Task: estimate the DD-PBE0 on HSE06 geometries result for a complex of an O self-interstitial and Ga incorporated on the Al sublattice in alpha-alumina in R-3c, no. 167 (charge -1, spin 1/2, about C1 symmetry, nucleus: Ga with 6 O at 1.90 to 2.15 Å, part of the defect, 4.08 Å from the atom with the most spin) (remark: this charge is never the stable one; the isotropic part lacks core polarization).
Answer: gallium-69 contact hyperfine constant -47.4 MHz and axial hyperfine coupling constant b of ⁶⁹Ga (with A∥ = a + 2b) 2.89 MHz

Task: estimate the PBEsol ΔSCF on r2SCAN+rVV10 geometries result for a C atom (in C8H26N4Zr; bonded to 3 H and N; one of 8 alike) of reacted Zr(NMe2)4 (turned into C8H26N4Zr (with H2 from the slab, on O)) on hydroxylated m-HfO2(-111) termination (per nm²: 2.3 terminal OH, 2.3 μ-OH, 2.3 H2O) (coverage = 0.76/nm2) (remark: not checked against measurements; other products may be lower).
Answer: carbon 1s core-level binding-energy shift relative to gas-phase TDMAZ C bonded to 3 H and N, averaged over 8 atoms 0.12 eV